Calculated properties

- Nb2Pt2S4Te3Se (No. 1): LDA (remark: doubtful: it includes the strain energy of another functional's geometry) energy of mixing from NbPtS2Se2 and NbPtS2Te2 in the Cm structure -5.126 meV/atom